compound	case	functional	remark	Φ_coated − Φ_uncoated (step in E_vac at zero band bending) [eV]
pristine (001) facet of monoclinic-phase ZrO2	ordered monolayer of the amine C4H11N (R-NH2 → RNH2*, R = butyl), 2.48 molecules per nm², 2 per cell	r2SCAN+rVV10 on rev-vdW-DF2 geometries	this kind of calculation missed its lab check; such changes were mostly too negative; the surface may rebuild to a lower form; includes a rearrangement of the surface	-1.51
clean AlN(10-10) surface	ordered monolayer of the carboxylic acid C12H22O2 (R-COOH → RCOO* + H*, R = undec-10-enyl, H* on a surface anion), 4.32 molecules per nm², 2 per cell	optB88-vdW on rev-vdW-DF2 geometries	this kind of calculation missed its lab check; such changes were mostly too negative	-0.72